DFT results

crystal	symmetry	system	method	remark	substitution energy E_sub [eV]
NaBeAs	P63/mmc	Zn substitutional on Na, substitution level 1/8	PET-OMat-S (machine-learned potential)	-	1.95
Ca2Ir4InGe3	C222	Ni substitutional on Ir (site 1 of 3), substitution level 1/12	SevenNet-l3i5 (machine-learned potential)	-	0.25
AuGa	Pnma	Pt substitutional on Au, substitution level 1/16	SOGGA11	doubtful: it includes the strain energy of another functional's geometry	-0.96
Sr2Pd4Zn5	Fmmm	In substituting for Zn (site 3 of 3), 1 in 15	hybrid DFT (HSE06)	-	0.08
TiNb3B4	Pmm2	Ga substitutional on B (site 4 of 4), substitution level 1/16	hybrid DFT (HSE06)	-	2.45
sphalerite (ZnS)	-	Mo substitutional on Zn, substitution level 1/16	PET-OMat-S+D3(BJ) (machine-learned potential)	-	3.12
SnSi3CGe3	Pmm2	P substitutional on C, substitution level 1/4	DFT (r2SCAN)	-	-1.89
La5Ni5Cu2	C2/m	Sr substitutional on La (11-fold site), substitution level 1/15	WC	doubtful: it includes the strain energy of another functional's geometry	0.82
Rh4CuAl3	Pmmm	Ni substitutional on Cu, substitution level 1/4	DFT (PBEsol)	-	0.21
LaCuO3	R-3c	Sc substituting for La, 1 in 8	DFT (PBEsol)	-	1.34
Cr2Ir	Fd-3m	Cu substitutional on Cr, substitution level 1/16	MS-B86bl	-	1.19
NiSnSb	R-3m	Pb substitutional on Sb, substitution level 1/8	optB88-vdW	doubtful: it includes the strain energy of another functional's geometry	0.22
Al7P2As5	Imm2	Si substitutional on As (site 3 of 3), substitution level 1/10	DFT-LDA	doubtful: it includes the strain energy of another functional's geometry	2.27
Ta2PdSe6	C2/m	P substitutional on Se (site 2 of 3), substitution level 1/18	HSE06+D3(BJ)	-	1.51
PuNiGa	P31m	Ta substitutional on Pu, substitution level 1/9	mBEEF	not the ground state; doubtful: it includes the strain energy of another functional's geometry	0.89
Ag3SiTe4	I-42m	Al substitutional on Si, substitution level 1/5	r²SCAN+SOC	doubtful: it includes the strain energy of another functional's geometry	-0.81
Sn2Ge9Si	P3m1	Al substitutional on Sn (site 1 of 2), substitution level 1/8	DFT-LDA	doubtful: it includes the strain energy of another functional's geometry	-0.18
HfCrCo	Amm2	Fe substitutional on Co (next to 2 Co, 4 Cr and 6 Hf), substitution level 1/12	DFT (r2SCAN)	-	0.41
BaAuCu	P-6m2	Cd substitutional on Au, substitution level 1/8	DFT-LDA	doubtful: it includes the strain energy of another functional's geometry	0.87
BaSi4O9	P-6c2	Rh substituting for Si (4-fold site), 1 in 8	hybrid DFT (HSE06)	-	8.39
SrAg4Zn	P3m1	Ca substitutional on Sr, substitution level 1/9	DFT (r2SCAN)	-	0.14
SnGe4Se2Te3	R3m	Bi substitutional on Se (site 1 of 2), substitution level 1/8	DFT (PBEsol)	-	1.08
kesterite-type Cu2ZnGeTe4	-	In substitutional on Zn, substitution level 1/4	N12	doubtful: it includes the strain energy of another functional's geometry	0.51
Ti4SnPN2	P-6m2	Zr substitutional on Ti (site 2 of 2), substitution level 1/16	PET-OMAD-S (machine-learned potential)	-	0.12
Ca2Nb2O7	Fd-3m	Sn substitutional on Nb, substitution level 1/8	hybrid DFT (HSE06)	doubtful: it includes the strain energy of another functional's geometry	5.72
Pt3In2	P63/mmc	Re substitutional on Pt, substitution level 1/24	hybrid DFT (HSE06)	-	3.27
MgAl2O4 spinel	-	Zn substitutional on Al, substitution level 1/16	DFT (r2SCAN)	-	6.40
Au2BrI	Cmme	Co substitutional on Au (6-fold site), substitution level 1/16	rVV10	-	1.03
Mn4CrO8	C2/m	Ni substitutional on Mn (site 2 of 3), substitution level 1/8	hybrid DFT (HSE06)	not the ground state; doubtful: it includes the strain energy of another functional's geometry	1.19
Mg2AuGa2	C2/m	Ag substitutional on Mg (9-fold site), substitution level 1/12	PET-MAD-S 1.6 (machine-learned potential)	-	0.84
ScNbO4	Pnc2	Ta substituting for Nb, 1 in 8	DFT-LDA	doubtful: it includes the strain energy of another functional's geometry	-0.78
TaFe	Pm-3m	Nb substitutional on Ta, substitution level 1/16	PET-OMat-S (machine-learned potential)	-	0.28